Simulation summary

According to PBEsol on r2SCAN geometries, shear displacement of 1/2[1-10] across the (111) slip plane in carborundum (F-43m) (shuffle-type slip plane) (remark: not checked against measurements) has an unstable stacking fault energy γ_usf with in-plane relaxation also allowed of 3341 mJ/m².